Computed values

| Crystal | Symmetry | System | Theory | Remark | Volume [Å³ per atom] |
|---|---|---|---|---|---|
| MnFe4 | I4/mmm | -2% biaxial strain in the (001) plane | PBE | doubtful | 10.4 |